Calculated properties

crystal & space group & case & functional & remark & result \\
\hline
ordered Hf₀.₅Zr₀.₅S₂ & P2/m & +1% biaxial strain in the (100) plane & SevenNet-0+D3(BJ) (machine-learned potential) & - & strain energy Es 2.094 meV/atom; mean in-plane stress (negative in compression) 1.539 GPa \\
wüstite (iron monoxide) & - & +2% biaxial strain in the (001) plane, other dimensions held & PET-OMat-S (machine-learned potential) & - & strain energy Es 5.994 meV/atom; mean in-plane stress (negative in compression) 4.231 GPa \\
GeSi9 & R3m & -1% uniaxial strain along [1-100] & SevenNet-0 (machine-learned potential) & - & strain energy Es 0.807 meV/atom; σ (uniaxial, tension positive) -1.249 GPa \\
Bi1 Ge2 Sb1 Se4 Te1 & Cm & -1.2% biaxial strain in the (100) plane & PET-OMat-S (machine-learned potential) & - & strain energy Es 1.922 meV/atom; mean in-plane stress (negative in compression) -0.830 GPa \\
Ba2AlTaO6 & P4/mmm & -1% biaxial strain in the (001) plane & PBEsol & - & strain energy Es 3.027 meV/atom; mean in-plane stress (negative in compression) -3.651 GPa \\
WSeS & - & sheet, +2.25% uniaxial strain along a shortest lattice vector, other dimensions held & PET-MAD-S 1.6 (machine-learned potential) & - & strain energy Es 6.196 meV/atom; uniaxial stress as force per unit width (positive for tension) 2.855 N/m \\
Al2PSb & P-4m2 & +2.4% uniaxial strain along [100], other dimensions held & PBE+D3 & - & strain energy Es 5.144 meV/atom; σ (uniaxial, tension positive) 2.768 GPa \\
Ta2NbSbO10 & Pm & +1% uniaxial strain along [100] & PET-OMAD-S (machine-learned potential) & - & strain energy Es 1.860 meV/atom; σ (uniaxial, tension positive) 3.701 GPa \\
iron trigallide & P4₂/mnm & -1.5% biaxial strain in the (001) plane & PET-MAD-S 1.6+D3(BJ) (machine-learned potential) & - & strain energy Es 3.691 meV/atom; mean in-plane stress (negative in compression) -2.596 GPa \\
Ba1 O1 Pb1 S1 & R3m & -2% uniaxial strain along [0001] & RPBE & - & strain energy Es 1.776 meV/atom; σ (uniaxial, tension positive) -1.105 GPa \\
ordered Hf₀.₇₅Zr₀.₂₅O₂ & P-42m & +2% biaxial strain in the (001) plane, other dimensions held & PBE & - & strain energy Es 15.64 meV/atom; mean in-plane stress (negative in compression) 10.70 GPa \\
Hg4 S5 Se3 Zn4 & Cm & +2% uniaxial strain along [100] & PBEsol & - & strain energy Es 1.865 meV/atom; σ (uniaxial, tension positive) 1.318 GPa \\
Fe3CoB2 & Fmm2 & -0.8% biaxial strain in the (010) plane & PET-OMat-S (machine-learned potential) & - & strain energy Es 1.596 meV/atom; mean in-plane stress (negative in compression) -3.575 GPa \\
ordered In₀.₄Ga₀.₆As & I-4m2 & +0.75% uniaxial strain along [110] & PBEsol & - & strain energy Es 0.259 meV/atom; σ (uniaxial, tension positive) 0.460 GPa \\
Ge3 Si4 Sn5 & P3m1 & -3% uniaxial strain along [1-100] & PET-OMat-S (machine-learned potential) & - & strain energy Es 6.244 meV/atom; σ (uniaxial, tension positive) -2.386 GPa \\
Al2 Ga1 In1 N4 & P3m1 & -1% uniaxial strain along [1-100] & PET-OMAD-S (machine-learned potential) & - & strain energy Es 0.908 meV/atom; σ (uniaxial, tension positive) -2.391 GPa \\
chromium(III) nitride & I4/mmm & +1.5% shear strain between [110] and [001] & PET-OMat-S (machine-learned potential) & - & strain energy Es 0.620 meV/atom; τ 1.587 GPa \\
ordered NbAs₀.₂₅P₀.₇₅ & C2 & +1% uniaxial strain along [010] & PBEsol & - & strain energy Es 0.959 meV/atom; σ (uniaxial, tension positive) 1.994 GPa \\
In1 N2 Y1 & P4/mmm & -2% uniaxial strain along [110] & PET-MAD-S 1.6 (machine-learned potential) & - & strain energy Es 4.587 meV/atom; σ (uniaxial, tension positive) -5.559 GPa \\
Al2 Ga1 In1 O6 & R3 & +1% uniaxial strain along [0001] & PBEsol & - & strain energy Es 0.807 meV/atom; σ (uniaxial, tension positive) 2.853 GPa \\
4H-carborundum & P6₃mc & +0.8% uniaxial strain along [1-100] & PBE+D3 & - & strain energy Es 1.009 meV/atom; σ (uniaxial, tension positive) 3.809 GPa \\
VMoN2 & P-6m2 & -1.5% biaxial strain in the (0001) plane, other dimensions held & PET-OMAD-S (machine-learned potential) & - & strain energy Es 9.960 meV/atom; mean in-plane stress (negative in compression) -12.12 GPa \\
ordered Mg₀.₂₅Zn₀.₇₅Te & Amm2 & -0.75% biaxial strain in the (001) plane & PBEsol & - & strain energy Es 0.773 meV/atom; mean in-plane stress (negative in compression) -0.377 GPa \\
Al2SeS & Pmn21 & -0.8% uniaxial strain along [100] & PBE & - & strain energy Es 0.435 meV/atom; σ (uniaxial, tension positive) -0.656 GPa \\
Sb4Se3SI4 & Pm & +2% uniaxial strain along [100], other dimensions held & LDA & doubtful: it includes the strain energy of another functional's geometry & strain energy Es 3.426 meV/atom \\
chalcopyrite copper gallium ditelluride & - & +1.5% uniaxial strain along [001] & PBE & - & strain energy Es 0.846 meV/atom; σ (uniaxial, tension positive) 0.668 GPa \\
ordered Ge₁.₅Si₁.₅N₄ & C2 & +2% biaxial strain in the (010) plane & PET-OMat-S (machine-learned potential) & - & strain energy Es 8.656 meV/atom; mean in-plane stress (negative in compression) 6.397 GPa \\
C1 Ge3 Si2 & Imm2 & +1.5% uniaxial strain along [001] & SevenNet-0 (machine-learned potential) & - & strain energy Es 0.770 meV/atom; σ (uniaxial, tension positive) 0.899 GPa \\
Zr3Si3N8 & R-3m & +1.5% uniaxial strain along [11-20], other dimensions held & PBEsol & - & strain energy Es 2.407 meV/atom; σ (uniaxial, tension positive) 4.942 GPa \\
ordered Si₃.₅Ge₀.₅C₃ & Imm2 & +1.6% uniaxial strain along [001] & PET-OMat-S (machine-learned potential) & - & strain energy Es 2.337 meV/atom; σ (uniaxial, tension positive) 4.195 GPa \\
La2GaAlO6 & C2/m & +1% biaxial strain in the (001) plane & LDA & - & strain energy Es 2.558 meV/atom; mean in-plane stress (negative in compression) 3.971 GPa \\
Al1 In1 N3 Sc1 & Imm2 & -1.5% uniaxial strain along [100] & PET-OMat-S+D3(BJ) (machine-learned potential) & - & strain energy Es 3.216 meV/atom; σ (uniaxial, tension positive) -6.378 GPa \\